Calculated properties

When a lithium-on-aluminum substitution neighboring a scandium-on-aluminum substitution in wurtzite aluminium nitride (charge 0, spin 1, about Cs symmetry, nucleus: Al with 4 N at 1.87 to 1.91 Å, 1.91 Å from the atom with the most spin, mean of 2 alike) is calculated with DFT-HSE06 (remark: the isotropic part lacks core polarization), the isotropic hyperfine parameter a for ²⁷Al is -11.4 MHz and the b(²⁷Al) = (A∥ − A_iso)/2 is 0.89 MHz.